DFT results

Ge₃SeTe₂ [No. 156] was studied in PET-OMat-S (machine-learned potential), where its lowest optical-branch frequency at the BZ center (negative for an imaginary mode) equals 45.73 cm⁻¹.